DFT results

Calculations on CH3CH(CH3)OH adsorbed on Rh(111) precovered with 1.9 (EtCp) per nm² (1.57 nm² cell) with optB88-vdW//rev-vdW-DF2 (remark: the same calculation in rev-vdW-DF2 missed its lab check on clean surfaces; the clean surface's cell may differ in width; it binds differently on the clean surface) yield a ΔΔE_ads vs. clean surface (positive = weaker binding) of 0.07 eV.
Calculations on HCOOH adsorbed on C2H5-precovered Ru(10-15) with 5.9 C2H5 per nm² (A = 1.35 nm²) with r2SCAN+rVV10//rev-vdW-DF2 (remark: the same calculation in rev-vdW-DF2 missed its lab check on clean surfaces; the layer rearranges into a higher form than its reference, and a lower one may exist; an adsorbed state may be short-lived; the layer has a lower arrangement that the search missed; the search may have missed a lower arrangement of the layer) yield a ΔΔE_ads vs. clean surface (positive = weaker binding) of 0.91 eV.
With optB88-vdW//rev-vdW-DF2, we obtain for (CH3)2NNH2/Mo(110) with 2.3 EtCp nm⁻² preadsorbed (A = 1.75 nm²) (remark: the same calculation in rev-vdW-DF2 missed its lab check on clean surfaces; the clean surface's cell may differ in width) a ΔΔE_ads vs. clean surface (positive = weaker binding) of 0.80 eV.
With r2SCAN+rVV10//rev-vdW-DF2, we obtain for NH2 adsorbed on (111)-oriented iridium after prior adsorption of 1.2 C₅H₅ groups per nm² (A = 1.61 nm²) (remark: the same calculation in rev-vdW-DF2 missed its lab check on clean surfaces; the clean surface's cell may differ in width) a ΔΔE_ads vs. clean surface (positive = weaker binding) of 0.19 eV.
With rev-vdW-DF2, we obtain for Si2H6 adsorbed on Si-terminated Mo3Si(110) with 8.9 × 10¹⁴ atoms/cm² of predeposited Si (A = 1.35 nm²) (remark: this method missed its lab check on clean surfaces; an adsorbate has partly split; it binds differently on the clean surface) a ΔΔE_ads vs. clean surface (positive = weaker binding) of 1.26 eV.
Calculations on atomic H adsorbed on Co/Si-terminated CoSi(100) precovered with 15.4 H per nm² (A = 1.56 nm²) with rev-vdW-DF2 (remark: this method missed its lab check on clean surfaces; the clean surface's cell may differ in width) yield a ΔΔE_ads vs. clean surface (positive = weaker binding) of 0.18 eV.